Calculated properties

[HSE] Al4Co2Ru3Ta (Amm2, #38), (010) surface plane, slab thickness = 4.2 Å: theoretical bandgap energy = 0.00 eV